Calculated properties

Compound & Symmetry & System & Method & Remark & Result \\
\hline
cubic ZrC & Fm-3m, No. 225 & Co diffusing by the vacancy mechanism, substituting for Zr, as a complex with a vacant Zr site & r²SCAN & not checked against measurements; a lower path may be missing; activation energies built on it missed their lab check & Em (3D) 4.46 eV; highest transition-state energy among the impurity hops, referenced to the ground-state impurity–vacancy complex 4.46 eV \\
GaSb & F-43m & recoiling Ga atom, bonded to 4 Sb, 144-atom cell at 0 K, kicked along [-1 0.15 0.55], 46° from pointing at a bonded neighbour, on a line that passes 1.2 Å from the Sb atom 4.9 Å ahead, one trajectory after a recoil of 24.8 eV & r2SCAN molecular dynamics & - & kinetic energy of the primary knock-on atom at 59.18 fs 2.55 eV; kinetic energy of the primary knock-on atom at 86.93 fs 3.02 eV; kinetic energy of the primary knock-on atom at 131.98 fs 0.41 eV; kinetic energy of the primary knock-on atom at 193.94 fs 0.28 eV; kinetic energy of the primary knock-on atom at 291.44 fs 0.18 eV; kinetic energy of the primary knock-on atom at 433.94 fs 0.57 eV \\
Ge(100)-p(2×2) (clean, buckled dimers) & - & Zr atom (in C9H17N2Zr; bonded to 2 N and 5 C, and to Ge of the surface) of the adsorbed product of the step ZrCp(NMe2)3 → Zr(C5H5)(NMe2)2* + NMe2*, surface coverage 0.78 nm⁻² & r2SCAN ΔSCF on r2SCAN+rVV10 geometries & not checked against measurements; the product may have lower forms; less sure for a transition metal in a compound & initial-state part of the Zr 3d5/2 shift (relative to Zr bonded to 3 N and 5 C in gaseous ZrCp(NMe2)3) 2.15 eV \\
β-Si3N4(0001) (NH2: 6.0 nm⁻², NH: 6.0 nm⁻²) & - & band of the antisymmetric N-H stretch of weakly hydrogen-bonded NH2 bonded to Hf and Si (the higher in wavenumber of 2 such; one mode per cell) at the reacting site before the step N-HfCl(NH2)2* + NH3 → N-Hf(NH2)3* + HCl (earlier: HfCl4 binds at N-H and loses Cl as HCl, then NH3 replaces the grafted group's Cl with NH2, releasing HCl (twice)), slab model with a cell area of 1.5 nm² & PBEsol & such values missed their lab check in r2SCAN+rVV10 & ω_harm 3503 1/cm \\
amorphous In-Zn oxide (In:Zn = 2:1) & - & O atom (bonded to 4 In at 2.08 to 2.28 Å), defect-free, quenched sample 3 & HSE06 on r2SCAN geometries & such values missed their lab check; a learned potential made the glass & ¹⁷O QCC (C_Q) -1.67 MHz \\
an O dangling bond (backed by one Si) with added F near the interface of SiO2 on the polar faces of 4H-SiC & - & 3.3 Å into the amorphous SiO2 from interface 1, the Si face, (0001), of 4H-SiC against SiO2 & HISS & one site in one model; the site was built around H, so may be tight; a lower structure may be missing; the passivant doesn't stay bonded at the defect; the defect moves or rebonds away from this site; its depth differs with its charge; not checked against measurements & Eb(F) at constant q = -1 (vs. free F atom, Eb > 0 means bound) 4.71 eV; Eb(F) (free-atom reference, EF = EV of 4H-SiC, positive if bound) 6.61 eV; F binding energy relative to the gas-phase atom (positive when bound, EF midway between the VBM and CBM of 4H-SiC) 4.71 eV; F binding energy relative to the gas-phase atom (positive when bound, electron chemical potential at the 4H-SiC CBM) 4.89 eV \\
AlP (F-43m) with C replacing 1.56% of the Al atoms (3.8×10²⁰ cm⁻³) & - & periodic dopants in the neutral charge state, lattice vectors of the r2SCAN-relaxed undoped host, spin-orbit effects omitted & TASK on r2SCAN geometries & not checked against measurements & theoretical majority-spin in-gap impurity band centroid above the valence band edge 1.76 eV; theoretical E_min − E_VBM for the majority-spin impurity band in the gap 1.53 eV; theoretical upper edge of the majority-spin impurity band in the gap, measured from the valence band maximum 1.82 eV; occupancy of the majority-spin in-gap impurity band 97 %; fraction of the majority-spin in-gap impurity band localized on C 25 %; in-gap IB weight on the NN atoms of C (majority spin, ↑) 43 % \\
am-Al2O3 with a surface OH concentration of 7.2 per nm² & - & C atom (in C12H33N4Zr; bonded to 3 H and C; C-C 1.51 Å) of reacted Zr(NEtMe)4 (turned into C12H33N4Zr (with H from the slab, on O)), surface coverage 0.45 nm⁻² & r2SCAN on r2SCAN+rVV10 geometries & one small patch, and a learned potential made the glass; the surface is metastable, as it has a lower form; other products may be lower & net Bader charge of the carbon atom in the ground state -0.02 e; Q_Bader of C (final state, incl. core-hole charge) -1.13 e; Bader electron gain ΔN of the adsorbate in response to core ionization (overestimates the transferred charge) 0.07 \\
gaseous Mo(CH3CH(CH3)O)Br3 & - & - & ωB97X-D3(BJ) & - & permanent dipole moment 4.39 D \\
amorphous Ga2O3 & - & O atom (neighbours Ga at 1.78 Å (which has 4 O), Ga at 1.81 Å (4 O); 3.04 Å from the defect) at an O vacancy with one H 2.5 Å away (charge -1; as H on metal; the missing O was bonded to 3 Ga; the metals nearest to the vacant site are Ga at 1.1 Å, Ga at 1.6 Å, Ga at 2.5 Å, Ga at 3.1 Å and Ga at 3.4 Å) & HSE06 on r2SCAN geometries & such values missed their lab check; a learned potential made the glass; metals trap two of the electrons; the sign means little, as η is near 1 & ¹⁷O QCC (C_Q) 5.46 MHz; EFG tensor asymmetry 0.97 \\
hexagonal La2O3 & P-3m1, No. 164 & F(O)-V(O) associate, charge -2, spin 3/2, on the O site with 6 La at a mean 2.73 Å and the O site with 4 La at a mean 2.39 Å, about Cs symmetry, nucleus: F with 6 La at 2.64 to 2.96 Å and 1 O at 2.97 Å, part of the defect, 2.91 Å from the atom with the most spin & HSE06 & the ground state is unsure & spin-up minus spin-down electron count in the atom's Voronoi cell 0.079 electrons; atomic s spin population ρs (PAW sphere) 0.001 electrons; site-projected net spin of p character (PAW sphere) 0.004 electrons \\
TeO2 in non-crystalline form & - & reaction Te-O + NH3 → Te-NH2 + H-O of one molecule with one Te-O bond, site selected as typical, Te–O distance 2.03 Å, first shell of 4 O for the attacked Te and 2 Te for the leaving O, Te–O–Te = 123° & r2SCAN+rVV10 & a learned potential made the glass; other bonds change too & zero-point energy correction to the pre-reaction complex energy (relative to the free gas and the empty glass) 0.12 eV \\
clean, distorted cubic TaN(100) surface & - & C atom (bonded to 2 H, N and C; one of 4 alike) of intact adsorbed Hf(NEtMe)4, surface coverage 0.65 nm⁻² & r2SCAN ΔSCF on r2SCAN+rVV10 geometries & its lab check passed, but had no case like this; the thin slab distorts; the surface is metastable, as it has a lower form; the slab is probably too thin, so it may be 0.4 eV off; the hole is probably overscreened in this small cell & BE(C 1s) relative to the Fermi edge with single-line experimental calibration 286.62 eV \\
interstitial H near the interface of HfSiO4 on Si(001) & - & 0.1 Å into the Si from interface 2, the lower (001) face of Si against HfSiO4, bonded to 1 O at charge +1, bonded to 1 Si at charge -1 & TASK & one site in one model; a metastable level in HSE06; its rebonding leaves an atom further out short of a bond; the same calculation in HSE06 missed its lab check & ε(+1/0) − E_VBM, Si 0.58 eV; ε(0/-1) − E_VBM, Si 0.30 eV \\
wurtzite-type Al0.67Sc0.33N(0001) capacitor with Ti-terminated TiN(111) electrodes at zero bias & - & 8 cation planes thick, ordered alloy with zigzag chains of the rarer cation, rock-salt TiN strained to fit the film, abrupt single-domain model, with Al in place of all the outermost cations at its top interface, polarized toward the top interface & r2SCAN+rVV10 & not checked against measurements; the electrode is strained by up to 5.6% & film-center-to-bulk ratio of out-of-plane polarization 105 % \\
polar orthorhombic (Pca21) HfO2 with In on 6.25% of the cation sites and compensating vacancies on 1.56% of the O sites & - & clamped to the polar phase's (001) plane at -2% biaxial strain, in its own lowest orientation, one quasi-random Hf30In2O63 cell & r2SCAN+rVV10 & - & average Bader charge of In 2.00 e; average Bader charge of Hf 2.73 e; average Bader charge of O -1.36 e \\
single-atom Ir on H-saturated diamond(111) (one H per top-layer C) & - & - & r2SCAN+rVV10 & - & nearest H neighbor distance in the transition-state geometry of the most favorable hop 1.63 angstrom; saddle-point height over the outermost atom of the clean surface, lowest-energy hopping path 0.74 angstrom; Bader charge at the transition state for the most favourable hop 0.34 e; magnitude of the adatom's Hirshfeld spin moment at the transition state of the lowest-barrier hop 0.93 Bohr magnetons \\
bilayer of WSiGeN4 (N-Si-N-W-N-Ge-N from the bottom) in AbBcBbA CbBaBbC stacking & - & stacking listed bottom to top, anions in uppercase & r2SCAN+rVV10 & not checked against measurements & valence-band maximum (VBM) at Γ vs. vacuum above the slab -5.554 eV; VBM weight on layer 1 from the bottom 2 %; VBM weight on layer 2 from the bottom 98 %; CBM at K vs. vacuum (top surface) -4.230 eV; layer-projected weight of the conduction band minimum (CBM) on layer 1 from the bottom 100 %; layer-projected weight of the conduction band minimum (CBM) on layer 2 from the bottom 0.00 % \\
cubic ordered AlSb0.125As0.875 & F-43m, No. 216 & Na(Al), ordered-alloy host, Wyckoff position 16e, coordinated by 4 As atoms (mean bond length 2.48 Å), growth limit most favourable to the defect, Δμ(Na) = -0.88 eV, Δμ(Al) = -0.51 eV vs. the elemental phases & r2SCAN with HSE06 band edges & not checked against measurements & formation energy at the VBM for charge state -1 3.45 eV; formation energy at the VBM for charge state -2 4.29 eV; defect formation energy at mid-gap 2.62 eV \\
layered hexagonal (held flat) Al0.75Sc0.25N with Zn on 4.17% of the cation sites and Hf on 4.17% of the cation sites & - & stress-free, one quasi-random Al32Sc12Hf2Zn2N48 cell & LDA & not checked against measurements & relative energy with respect to the wurtzite phase 52.1 meV per formula unit \\
hydroxylated monoclinic HfO2(-111) with 2.3×10¹⁴ cm⁻² terminal and 2.3×10¹⁴ cm⁻² bridging OH groups & - & reaction O-H* + VO(OiPr)3 → O-VO(OiPr)2* + iPrOH (first ligand exchange), 1.31 nm² simulation cell & r2SCAN+rVV10 & this method missed its lab check on barriers; includes a rearrangement after desorption & overall activation energy, largest rise from any state to a later one, with desorption included 0.46 eV \\
one Se atom on free-standing graphene with a divacancy rebuilt as three pentagons and three heptagons & - & where it lands & r2SCAN+rVV10 & within the noise & harmonic wavenumber ν̃ of the 2nd highest guest mode (rigid membrane) 72 1/cm; harmonic wavenumber ν̃ of the 3rd highest guest mode (rigid sheet) 68 1/cm \\
hexagonal Pd2Si & P-62m, No. 189 & Fe2P-type crystal, [0001] shear loading on (01-10), cell otherwise free to relax & r²SCAN & - & minimum acoustic wave modulus ρv_min² (7% shear strain) 17.9 GPa \\
interstitial O in the subsurface of Si-terminated PtSi(011) & - & a, b, c labelled so that b < a < c, 1.3 O atoms per square nanometre, most stable site no deeper than 2.37 Å & r2SCAN+rVV10 on rescaled rev-vdW-DF2 geometries & the same calculation in rev-vdW-DF2 missed its lab check on pure metals; metastable, as a structure with a displaced host atom lies lower & reaction energy for H2O(g) → O(absorbed) + H2(g) (negative if exothermic) 1.14 eV \\
wurtzite-structure AlN containing 8.33 at.% zinc and 8.33 at.% titanium relative to total cations & - & (0001)-oriented film at -3% epitaxial strain, biaxial, one Al40Zn4Ti4N48 special quasirandom structure, uniform switching through the hexagonal layered (h-BN-type) phase & r2SCAN+rVV10 & - & mean anion displacement between the two polarization states, relative to the cations 1.281 angstrom; average dynamical charge per anion along the switching path -2.90 e \\
diamond cubic Si & - & S(Si)-H(i) associate, charge 0, spin 1/2, about C3v symmetry, nucleus: Si with 1 S at 2.33 Å and 3 Si at 2.34 to 2.35 Å, with the most spin, mean of 3 alike & DD-PBE0 on HSE06 geometries & the cell is far too small for this state; the isotropic part lacks core polarization & ²⁹Si a_iso -28.9 MHz; axial component b of the ²⁹Si hyperfine tensor (A∥ = a + 2b) -7.70 MHz \\
monoclinic ZrO2 & P21/c & C on O's site next to Ti on Zr's site, charge +1, spin 1/2, on the O site with 3 Zr at a mean 2.09 Å, about C1 symmetry, nucleus: Zr with 7 O at 2.03 to 2.38 Å, 3.16 Å from the atom with the most spin & PBEsol on HSE06 geometries & hardly checked against measurements for such a metal; this charge is never the stable one; the isotropic part is numerically unsure by about 3 MHz; the isotropic part lacks core polarization & isotropic component of the ⁹¹Zr hyperfine tensor -10.6 MHz \\
monoclinic HfO2(001) sandwiched between TiN(111) electrodes & - & added O atom (bonded to 1 Hf at 1.97 Å and 3 Ti at 2.01 to 2.09 Å; 0.9 Å outside the electrode's outer plane) at interstitial O (0.9 Å outside the electrode's outer plane) in a stack & r2SCAN ΔSCF & atoms' shifts narrowly missed their lab check; one small model of the interface; the shift's zero is unsure by a few tenths of an eV & O 1s core-level shift relative to the mean binding energy 3 to 5.5 Å from the metal in defect-free monoclinic HfO2(001) -0.27 eV \\
O interstitial defect near the interface between SiO2 and the underlying Si3N4 & - & amorphous Si3N4 layer, 1.4 Å away from interface 2, bonded to 2 silicon atom(s) when the charge is +2 and 2 when it is -2 & HISS & one site in one model; the glass itself may hold the carrier; includes a wider rearrangement of the stack; the defect moves or rebonds away from this site; not converged with the cell's size; its depth differs with its charge; the same calculation in HSE06 missed its lab check & ε(+2/+1) − E_VBM, a-Si3N4 0.43 eV \\
HfN(100) + 7.4 F/nm² (adsorbed on the bare surface) & - & removal of one surface atom as NF3(g), in-plane supercell area: 0.81 nm2 & rev-vdW-DF2//r2SCAN+rVV10 & not checked against measurements; an upper bound; r2SCAN+rVV10's magnetism here may be an artefact & E_removal (easiest site found, any ligands from the surface) 16.39 eV \\
adsorbate-free CuO(111) & - & reaction Cu(acnac)2* + 2 H* (on O) → Cu vacancy holding 2 H + Cu(acnac)2(g) (acnac = 4-iminopent-2-en-2-olate) at a top Cu atom (originally bonded to 3 O), in-plane supercell area: 1.39 nm2 & r2SCAN+rVV10 & not checked against measurements; a state may be metastable; another spin state is close in energy; includes a change of distant moments; its electronic state is in doubt; r2SCAN+rVV10 distorts this crystal's cell & E_des(etch product) 2.58 eV \\
amorphous Ga-Zn oxide (Ga:Zn = 1:5) & - & Zn atom (bonded to 4 O; 2.63 Å from the defect) at an O vacancy with one H 2.3 Å away (charge -1; as H on metal; the missing O was bonded to 1 Ga and 3 Zn; the metals nearest to the vacant site are Zn at 1.3 Å, Ga at 1.5 Å, Zn at 2.0 Å, Zn at 2.4 Å and Zn at 3.5 Å) & r²SCAN & not checked against measurements; a learned potential made the glass; metals trap two of the electrons, and in HSE06 such forms are almost never as stable as charge +1; without the cell's charged background, about 0.2 eV higher per unit of positive charge; with the core hole its sign may differ & initial-state Zn 1s binding energy relative to the average for zinc in the defect-free film 0.06 eV; Zn 1s BE shift (initial state only, same atom, defective minus pristine) 0.21 eV \\